Simulation summary

| Crystal | System | Functional | Remark | ²⁷Al C_Q [MHz] | Nuclear quadrupole coupling asymmetry η |
|---|---|---|---|---|---|
| sapphire (Al2O3) | C replacing Al complexed with an O vacancy (CAl–VO), charge 0, spin 1/2, about C1 symmetry, nucleus: Al with 5 O at 1.85 to 2.00 Å and 1 C at 2.23 Å, 2.23 Å from the atom with the most spin | HSE06 | this charge is never the stable one; the sign means little, as η is near 1 | -4.08 | 0.92 |